{"formula": "clean TiN(100)", "case": "reaction 2 C8H17S* → C16H34S* + S* at a full inhibitor layer of 1-octanethiol (bound by OctSH → C8H17S* + ½ H2; 5.6 per nm²), 1.78 nm² cell", "xc": "rev-vdW-DF2//r2SCAN+rVV10", "remark": "r2SCAN+rVV10 missed its lab check on layers' densities and losses; a higher saddle may lie on the way", "activation barrier [eV]": 1.84}
{"formula": "clean Ru(10-10) surface", "case": "reaction Ru(EtCp)2 → Ru(EtCp)* + EtCp* (Ru(EtCp)2 = bis(ethylcyclopentadienyl)ruthenium) at a full inhibitor layer of aniline (bound by aniline → C6H6N* + ½ H2; 3.3 per nm²), 0.92 nm² cell", "xc": "rev-vdW-DF2//r2SCAN+rVV10", "remark": "not checked against measurements; crowded by its periodic images; from a constrained structure, not a true saddle; its electronic state is in doubt; r2SCAN+rVV10's magnetism here may be an artefact; the inhibitors move aside, over an unknown barrier", "activation barrier (from the adsorbed state) [eV]": 5.74}
{"formula": "beta-Si₃N₄ (0001) with 6.0 OH and 6.0 NH groups per nm²", "case": "reaction Ru(C6H6)(chd) → Ru(C6H6)* + chd (Ru(C6H6)(chd) = (benzene)(1,3-cyclohexadiene)ruthenium), 1.50 nm² cell, gas at 10 Pa", "xc": "transition-state theory on r2SCAN+rVV10", "remark": "this method missed its lab check on sticking probabilities; a higher saddle may lie on the way; a lower path may exist; a structure isn't fully relaxed; the saddle covers only part of the step; the saddle may be that of another motion; the slab has a lower form; with estimated vibrations", "log10 of the net rate per site in s⁻¹, ignoring competing reactions (150 °C)": -38.0, "log10 of the net rate per site in s⁻¹, ignoring competing reactions (250 °C)": -31.1, "log10 of the net rate per site in s⁻¹, ignoring competing reactions (350 °C)": -26.3, "log10 of the net rate per site in s⁻¹, ignoring competing reactions (450 °C)": -22.9}
{"formula": "amino-functionalized HfO₂(001) (monoclinic phase, μ-NH₂ coverage 3.8/nm², μ-OH coverage 3.8/nm²)", "case": "reaction N-H* + MoO2Cl2 → N-MoO2Cl* + HCl at a full inhibitor layer of aniline (bound by aniline + NH2* → C6H6N* + NH3; 3.8 per nm²), less one molecule per cell,, 1.06 nm² cell, gas at 10 Pa", "xc": "transition-state theory on r2SCAN+rVV10", "remark": "not checked against measurements; an unconfirmed saddle; the slab has a lower form; with estimated vibrations", "Arrhenius activation energy of the reaction from the adsorbed state (400 °C) [eV]": 0.90, "log10 of the prefactor of the reaction from the adsorbed state in s⁻¹ (400 °C)": 13.2, "log10 of the rate constant of the reaction from the adsorbed state in s⁻¹ (400 °C)": 6.5, "log10 of the reverse rate constant in s⁻¹ (400 °C)": 9.2, "log10 of the reaction probability per collision (400 °C)": -0.6}
{"formula": "clean W(110) surface", "case": "reaction C3H7O* + H2O → iPrOH + OH* at a full inhibitor layer of isopropanol (bound by iPrOH → C3H7O* + ½ H2; 4.0 per nm²), 1.48 nm² cell, gas at 10 Pa", "xc": "transition-state theory on r2SCAN+rVV10", "remark": "this method missed its lab check on layers' densities and losses; the top comes before the co-reactant splits", "log10 of the reverse rate constant in s⁻¹ (250 °C)": 11.3, "log10 of the reaction probability per collision (250 °C)": -5.1}
{"formula": "amorphous Al₂O₃ surface bearing 7.2 OH groups per nm²", "case": "WCl5 adsorbed on a full inhibitor layer of acetylacetone (enol) (bound by Hacac + OH* → C5H7O2* + H2O; 3.6 per nm²), less one molecule per cell,, 1.11 nm² cell", "xc": "transition-state theory on optB88-vdW//r2SCAN+rVV10", "remark": "not checked against measurements; one patch of a glass that a learned potential made; the slab has a lower form; with estimated vibrations", "Arrhenius activation energy of molecular desorption (400 °C) [eV]": 1.26, "log10 of the rate constant of molecular desorption in s⁻¹ (250 °C)": 5.6, "log10 of the rate constant of molecular desorption in s⁻¹ (400 °C)": 8.4, "log10 of the rate constant of molecular desorption in s⁻¹ (550 °C)": 10.1}
{"formula": "clean Mo(110) surface", "case": "dimethylbis(methylcyclopentadienyl)hafnium adsorbed, 1.12 nm² cell, gas at 10 Pa", "xc": "transition-state theory on r2SCAN+rVV10", "remark": "the adsorbed molecule has a nearly broken bond", "log10 of the equilibrium fractional coverage by the intact molecule, ignoring reactions (250 °C)": 0.0}
{"formula": "methylated amorphous SiO2 (a model of SiOCH), with 2.8 Si-CH3 and 1.4 OH per nm², carrying the product of O-H* + Mo(cht)(CO)3 → O-Mo(CO)3(cht·H)*", "case": "reaction Mo(CO)3(cht·H)* + H2 → Mo(CO)2(cht·H)(H2)* + CO, 1.45 nm² cell, gas at 10 Pa", "xc": "transition-state theory on r2SCAN+rVV10", "remark": "not checked against measurements; an unconfirmed saddle; one patch of a glass that a learned potential made; the ligand could probably leave far faster unaided; the precursor's own reaction is doubtful; the slab may have a lower form; with estimated vibrations", "log10 of the prefactor of the reaction from the adsorbed state in s⁻¹ (250 °C)": 10.0, "log10 of the rate constant of the reaction from the adsorbed state in s⁻¹ (250 °C)": 0.1}
{"formula": "native oxide of Co metal (wurtzite CoO(0001) model, 5.7 bridging OH groups per nm²)", "case": "bis(ethylcyclopentadienyl)ruthenium adsorbed on a full inhibitor layer of 3-hexyne (bound by hexyne + H* → C6H11*; 2.8 per nm²), 1.40 nm² cell", "xc": "rev-vdW-DF2//r2SCAN+rVV10", "remark": "not checked against measurements; this method nearly closes the oxide's gap", "molecular adsorption energy (negative if bound) [eV]": -0.58}
{"formula": "bare cubic TaN(100), distorted", "case": "reaction HfCp2Cl2 → Hf(C5H5)2Cl* + Cl* (HfCp2Cl2 = dichlorobis(cyclopentadienyl)hafnium), 1.54 nm² cell", "xc": "r2SCAN+rVV10", "remark": "this method missed its lab check on barriers; a structure isn't fully relaxed; the ideal slab's distortion is peculiar to this cell", "transition-state energy (relative to the separated reactants) [eV]": -2.37}
{"formula": "Co(0001), with a full layer of H in fcc hollows", "case": "reaction MoCl5 → MoCl4* + Cl*, 0.84 nm² cell", "xc": "rev-vdW-DF2//r2SCAN+rVV10", "remark": "r2SCAN+rVV10 missed its lab check on barriers; the saddle may be that of another motion", "transition-state energy (relative to the separated reactants) [eV]": 0.22}
{"formula": "NH₂- and H-passivated Si(100)-(2×1) with one of each on every dimer and the NH₂ groups lined up on a single side of the row", "case": "reaction Mo(CO)6 → MoC6O6(NH2)* (in which the surface's Si-N bond parts, with what it took from the surface in brackets), 1.18 nm² cell, gas at 10 Pa", "xc": "transition-state theory on HSE06-D3(BJ)//r2SCAN+rVV10", "remark": "r2SCAN+rVV10 missed its lab check on sticking probabilities; with estimated vibrations", "log10 of the rate constant of the reaction from the adsorbed state in s⁻¹ (250 °C)": -0.5}
{"formula": "Cu2O(100) with 5.6 bridging OH per nm² (a model of copper's native oxide), carrying the product of O-H* + Mo(MeCp)(CO)2(NO) → O-Mo(CO)2(NO)* + MeCpH", "case": "H2 adsorbed, 1.43 nm² cell", "xc": "r2SCAN+rVV10", "remark": "not checked against measurements", "molecular adsorption energy (negative if bound) [eV]": -0.09}
{"formula": "amorphous MoO₃ surface bearing 4.1 OH groups per square nanometer, a model of the native oxide on Mo metal", "case": "HfCl4 adsorbed on a full inhibitor layer of pyridine (bound by pyridine → C5H4N* + H*; 2.0 per nm²), 1.46 nm² cell, gas at 10 Pa", "xc": "transition-state theory on r2SCAN+rVV10", "remark": "not checked against measurements; its electronic state is in doubt; one patch of a glass that a learned potential made; with estimated vibrations", "log10 of the equilibrium fractional coverage by the intact molecule, ignoring reactions (250 °C)": 0.0}
{"formula": "clean Cu(111) surface", "case": "Si(NCO)4 adsorbed on a full inhibitor layer of aniline (bound by aniline → C6H6N* + ½ H2; 5.4 per nm²), 1.48 nm² cell", "xc": "r2SCAN+rVV10", "shortest distance from the molecule's Si to an inhibitor's H [Å]": 2.93, "height of the precursor's Si above the undisturbed layer's top heavy atom [Å]": 3.7, "net Bader charge of the adsorbed molecule [e]": -0.02}
{"formula": "native-oxide model for ruthenium consisting of a disordered RuO₂ layer on Ru(0001) with 3.8 OH per square nanometre", "case": "reaction O-H* + MoO2Br2 → O-MoO2Br* + HBr, 1.57 nm² cell", "xc": "r2SCAN+rVV10", "remark": "one patch of a glass that a learned potential made", "Bader charge of the reacting H atom at the transition state [e]": 0.32, "Bader charge of the reacting Mo atom at the transition state [e]": 2.53, "Bader charge of the reacting Br atom at the transition state [e]": -0.20}